At the r²SCAN + transition-state theory with r²SCAN vibrations level, Pt2Al3 (#164) (stoichiometric compound) (remark: this method missed its lab check on diffusion in compounds; a lower path may exist) shows a local Arrhenius slope −kB ∂ln D/∂(1/T) at 300 °C for net-transport, non-tracer D of Pt along c of 4.72 eV, a lg D of Pt parallel to c at 100 °C, mass-transport diffusivity rather than tracer diffusivity, D in cm² s⁻¹ of -63.2, a lg D of Pt parallel to c at 300 °C, mass-transport diffusivity rather than tracer diffusivity, D in cm² s⁻¹ of -41.0, a lg D of Pt parallel to c at 400 °C, mass-transport diffusivity rather than tracer diffusivity, D in cm² s⁻¹ of -34.8, a frequency factor D0 for net transport of platinum along c, as distinct from tracer diffusion of 3 cm²/s and an activation volume of the non-tracer, net-transport diffusivity of Pt in the [001] direction of 0.92 atomic volumes.
According to r²SCAN + transition-state theory with r²SCAN vibrations, Pt2Si (I4/mmm) (0.2 at.% excess Si) (remark: this method missed its lab check on diffusion in compounds; a lower path may exist) has an Ea of Pt net-transport diffusivity (not tracer) at 300 °C, ⊥ c of 0.74 eV, a log10 D of Pt (D in cm²/s, net transport, not tracer) at 100 °C, perpendicular to the c axis of -15.9, a log10 D of Pt (D in cm²/s, net transport, not tracer) at 300 °C, perpendicular to the c axis of -12.3, a log10 D of Pt (D in cm²/s, net transport, not tracer) at 400 °C, perpendicular to the c axis of -11.4, a D0 of Pt for net transport (not tracer), ⟂ c of 1e-06 cm²/s and an activation volume for Pt diffusion perpendicular to the c axis, net transport rather than tracer of 0.43 atomic volumes.